First-principles data

| crystal | symmetry | system | functional | remark | result |
|---|---|---|---|---|---|
| Al3Ru2 | #139 | Sc diffusing by the vacancy mechanism, occupying the Al lattice site, associated with a missing Al atom | r²SCAN | not checked against measurements; an upper bound; activation energies built on it missed their lab check | migration energy in the (001) plane 1.34 eV; upper bound on the 3D migration barrier 3.76 eV; highest saddle-point energy for solute jumps, relative to the most stable solute–vacancy pair 0.69 eV |
| indium zinc oxide (amorphous, 5 In per 1 Zn) | - | O atom (bonded to 4 In at 2.09 to 2.28 Å) (the lower in coupling of 2 such), defect-free, melt-quenched sample 5 | HSE06 on r2SCAN geometries | such values missed their lab check; a learned potential made the glass | ¹⁷O quadrupole coupling C_Q (eQV_zz/h) 1.50 MHz |
| amorphous ternary In-La-O oxide, In:La = 5:1 by atom count | - | - | r²SCAN | a learned potential made the glass; not checked against measurements; this method's gaps are too narrow, to judge by measurements on In-Ga-Zn oxides; larger cells give narrower gaps | calculated band gap with tail states 1.59 eV |
| bare Cu(100) | - | ordered monolayer of the carboxylic acid C13H23F3O2 (R-COOH → RCOO* + ½ H2, R = 12,12,12-trifluorododecyl), 3.16 molecules per nm², 1 per cell | optB88-vdW on rev-vdW-DF2 geometries | this kind of calculation missed its lab check; such changes were mostly too negative; noisy by about 0.05 eV | overlayer-induced change in work function ΔW -0.17 eV |
| α-quartz silicon dioxide | - | Zr substituting for Si paired with Sn substituting for Si, charge +1, spin 1/2, about C1 symmetry, nucleus: Si with 4 O at 1.60 to 1.61 Å, 3.38 Å from the atom with the most spin | PBEsol on HSE06 geometries | - | net spin within the atom's Voronoi cell 0.000 electrons |
| indium gallium oxide (amorphous, 1 In per 1 Ga) | - | Ga atom (with a share of the trapped electrons; neighbours O at 1.89, 1.91, 2.06 and 2.08 Å; nearest metal In at 2.75 Å; 1.75 Å from the defect) at an O vacancy (charge 0; the missing O was bonded to 1 In and 2 Ga; nearest metals In at 1.5 Å, Ga at 1.8 Å, Ga at 2.5 Å, Ga at 3.0 Å and Ga at 3.6 Å) | HSE06 on r2SCAN geometries | such values missed their lab check; a learned potential made the glass; the sign means little, as η is near 1 | C_Q (e²qQ/h) of ⁷¹Ga -21.2 MHz; EFG tensor asymmetry 0.99 |
| aqueous Ge–O cleavage reaction between F⁻ and Ge(OH)3-OSiH3 (a molecular model of the oxide of SiGe) | - | etchant at 1 mol/L, no additional explicit waters, associative path | ωB97M-V/SMD//B3LYP-D4 | this method missed its lab check; with so few waters the barrier may be far off | gas-phase electronic contribution to ΔG‡ at 25 °C 53.0 kJ/mol; continuum solvation contribution to the Gibbs energy of activation at 25 °C 23.8 kJ/mol; zero-point correction to the Gibbs free energy barrier at 25 °C -3.9 kJ/mol; thermal contribution to the activation enthalpy (excluding zero-point energy) at 25 °C -1.3 kJ/mol; entropy correction (-TΔS) to the Gibbs activation energy at 25 °C 0.8 kJ/mol |
| amorphous In2O3 (a-In2O3) | - | In atom (bonded to 6 O at 2.08 to 2.38 Å), defect-free, melt-quenched sample 6 | r²SCAN | such values missed their lab check, which had only other elements; a learned potential made the glass | C_Q (e²qQ/h) of ¹¹⁵In -249 MHz; EFG tensor asymmetry 0.71 |
| Sb_3 on Ru(0001) with every fcc hollow filled by H | - | most favorable adsorption geometry found, cluster unreacted with the surface | RPBE | the same calculation in r2SCAN+rVV10 missed its lab check | Eb/n relative to isolated gas-phase atoms (positive = bound) 2.53 eV |
| aqueous Sn-O scission with H3PO4 as the etching species (Sn(OH)3-OSn(OH)3 cluster for SnO2) | - | no further explicit waters, etchant at 1 mol/L, an alternative to the lowest path found, a path on which the metal first binds the new group | ωB97M-V/C-PCM//B3LYP-D4 | this method missed its lab check; the metal has fewer neighbors than in many solids, so may react far more easily than its film; the metal may hold too few waters; ωB97M-V's barriers on metals are below measured ones; forms with a further bridge, which can be much lower, were left out | maximum Gibbs energy rise from the reactants or any minimum to a later transition state at 25 °C 67.3 kJ/mol |
| F + Al(CH3)2Cl → HF + Al(CH2)(CH3)Cl (abstraction, gas phase) | - | - | ωB97M-V//ωB97X-D3(BJ) | this method missed its lab check on activation energies; the saddle lies below the separated products | ΔH‡(298 K) relative to separated reactants on the doublet surface -180.4 kJ/mol |
| rutile stannic oxide | #136 | Nb substituting for Sn paired with Al substituting for Sn, charge +1, spin 1/2, about Cs symmetry, nucleus: Sn with 6 O at 2.01 to 2.22 Å, 2.22 Å from the atom with the most spin | PBEsol on HSE06 geometries | the isotropic part lacks core polarization | Fermi contact term of the ¹¹⁹Sn hyperfine interaction 117 MHz; anisotropic ¹¹⁹Sn hyperfine coupling constant b (A∥ = a + 2b) 3.22 MHz |
| Al0.25Ga0.75N/Si3N4 heterostructure formed on the polar surfaces of Al0.25Ga0.75N | - | N vacancy (charge -1; 1.2 Å into the amorphous Si3N4 from the interface at the metal face (0001) of Al0.25Ga0.75N; nearest its centre are Si at 1.1 Å, Ga at 1.8 Å and Si at 1.9 Å) in a stack | PBEsol on HSE06 geometries | atoms' shifts narrowly missed their lab check; one small model of the interface | initial-state Si 2p binding energy shift due to the defect, for a single atom 1.1 Å from the defect centre -0.78 eV; initial-state Ga 2p binding energy shift due to the defect, for a single atom 1.8 Å from the defect centre -0.13 eV; initial-state Si 2p binding energy shift due to the defect, for a single atom 1.9 Å from the defect centre -0.76 eV; initial-state N 1s binding energy shift due to the defect, for a single atom 2.5 Å from the defect centre 0.23 eV; initial-state N 1s binding energy shift due to the defect, for a single atom 2.6 Å from the defect centre -0.03 eV; initial-state N 1s BE shift due to the defect for the atom with the lower of 2 distinct values 2.9 Å from its center -0.32 eV |
| gallium zinc oxide (amorphous, 1 Ga per 1 Zn) | - | Ga atom (bonded to 4 O at 1.83 to 1.86 Å), defect-free, melt-quenched sample 8 | HSE06 on r2SCAN geometries | such values missed their lab check; a learned potential made the glass | C_Q (e²qQ/h) of ⁷¹Ga 6.0 MHz |
| 4H-carborundum | - | Sc substituting for Si paired with B substituting for Si, 4H polytype, charge 0, on the Si site with 4 C at 1.88 to 1.89 Å, atom: Sc with 5 C at 2.11 to 2.90 Å, part of the defect | r²SCAN | - | ground-state partial charge on scandium from Bader analysis 1.73 e |
| bare aluminum (111) substrate | - | band of the Al-Cl stretch of Cl bonded to Al and Mo (mixed with the Mo-Cl stretch of Cl bonded to Mo; one mode per cell) at the reacting site after the step MoO2Cl2 → MoO2Cl* + Cl*, in-plane cell area of 1.1 nm² | PBEsol | the product may have lower forms | average length of the bonds undergoing the stretching vibration 2.234 Å |
| bare anatase-TiO2(101) | - | band of the antisymmetric Mo-O stretch of O bonded to Mo and Ti (one mode per cell) at the reacting site after the step MoO2Cl* → MoO2* + Cl* (earlier: MoO2Cl2 dissociates at its bond to Cl), in-plane cell area of 1.2 nm² | PBEsol | the product may have lower forms | average length of the bonds undergoing the stretching vibration 1.802 Å |
| anion-site Se-doped P21/c monoclinic HfO2 at 1.56% of anion sites | - | Hf32O63Se supercell, zero stress | r2SCAN+rVV10 | not checked against measurements | mean high-frequency relative permittivity 4.73 |
| O vacancy with Mg in place of Hf beside it near the interface of monoclinic HfO2(001) on amorphous SiO2 | - | distance to interface 1 = 0.2 Å, in m-HfO2 | HISS | one site in one model; a nearby site is lower; a lower state of another sort isn't counted; the same calculation in HSE06 missed its lab check | defect level (0/-2) measured from the valence band edge of monoclinic HfO2 4.70 eV |
| gaseous SbH(iPr)2 | - | name: hydridodiisopropylantimony | ωB97M-V//ωB97X-D3(BJ) | - | contribution of antimony 5p atomic orbitals to the molecular orbital that loses an electron on vertical ionization 61 %; contribution of carbon 2p atomic orbitals to the molecular orbital that loses an electron on vertical ionization 19 %; contribution of antimony 5s atomic orbitals to the molecular orbital that loses an electron on vertical ionization 11 %; contribution of hydrogen 1s atomic orbitals to the molecular orbital that loses an electron on vertical ionization 7 %; r_rms of the orbital vacated on vertical ionisation 2.0 Å |
| V_O+NH near the interface of amorphous SiO2 on amorphous InGaZnO4 | - | 0.7 Å from interface 2 on the amorphous InGaZnO4 side | HISS | one site in one model; the same calculation in HSE06 missed its lab check | (+2/0) charge transition level above the VBM of amorphous InGaZnO4 2.04 eV |
| sapphire (aluminium oxide) | - | Si substituting for Al paired with Ga substituting for Al, charge 0, spin 1/2, about C3 symmetry, nucleus: Al with 6 O at 1.83 to 2.00 Å, 3.77 Å from the atom with the most spin, mean of 3 alike | DD-PBE0 on HSE06 geometries | this charge is never the stable one; the sign means little, as η is near 1 | ²⁷Al quadrupolar coupling constant -3.30 MHz |
| bond-breaking step HCOOH* → HCOO* + H* on fluorine-precovered molybdenum (321), 10.8 F nm⁻² | - | in-plane cell area 1.11 nm² | harmonic transition-state theory on RPBE//rev-vdW-DF2 | - | log10 of the site-normalized backward rate constant in s⁻¹ at unit coverages, 300 °C 4.5 |
| interstitial hydrogen near the interface between amorphous Y2O3 and the underlying amorphous SiO2 | - | site in a-Y2O3 at 3.7 Å from interface no. 1, bound to 1 O in the +1 state and to 3 Y in the -1 state | r²SCAN | one site in one model; shallow levels aren't counted; includes a wider rearrangement of the stack; its depth differs with its charge | preferred charge state for a Fermi level at the valence band top of amorphous Y2O3 1 e; equilibrium charge state at EF = EC in a-Y2O3 -1 e |